Computed values

DFT (r2SCAN) gives triclinic CoCrGe2O8H2 (P1) a largest atomic moment of 2.33 μB, a magnetisation of 0.00 T and a lead of parallel spins over the best other order of -1 meV per magnetic atom.

hybrid DFT (HSE06) gives orthorhombic ZrSrBa2O5 (Imm2) a volume of 18.4 Å³/atom.